AlGaCu$_2$S$_4$ (space group I$\bar{4}$) (under uniaxial strain of +3% in the [110] direction) was studied in HSE, where its computed energy gap equals 2.59 eV.